hexagonal ScS (P63/mmc) by PBEsol => K_0 110 GPa
rhombohedral Y2Ru3Au (R-3m) by PET-OMat-S (machine-learned potential) => K_0 152 GPa
tetragonal Y2Zn2In (P4/mbm) by PET-OMAD-S (machine-learned potential) => K_0 66 GPa
tetragonal Nb8Cd (I4/mmm) by SevenNet-0 (machine-learned potential) => K_0 149 GPa